1. MnP-type palladium monosilicide, substitutional germanium impurity at the palladium site (Ge_Pd), site fraction 1/16: BEEF-vdW density of states within about 0.4 eV of the Fermi level 0.332 states/eV per atom
2. ordered GaTe0.5S0.5 [C2/m, No. 12]: LDA (VWN) calculated band gap 0.5 eV
3. LaPt4Ag [F-43m, No. 216], substitutional copper impurity at the platinum site (Cu_Pt), site fraction 1/16: r2SCAN lattice constant a 7.617 Å, mean distance from the doped site to its 6 nearest neighbours 2.634 Å, change in volume per atom -0.812 %
4. CsLiTlBi [R3m, No. 160]: r2SCAN lattice constant a 4.932 Å, lattice constant c 21.55 Å
5. SnPtSe4 [C2/m, No. 12], 2D slab, 2-layer: rev-vdW-DF2 electron affinity 5.0 eV
6. ordered Sn0.4Ge0.6Te [Cm, No. 8]: PBEsol shortest distance between two atoms 2.850 Å
7. ordered In0.6Al0.4Sb [Imm2, No. 44], (100)-oriented surface, t_film = 6.8 Å: r2SCAN surface energy 0.5 J/m2
8. BaScAuTe3 [Cmcm, No. 63]: SevenNet-l3i5 (machine-learned potential) formation energy -1.1 eV/atom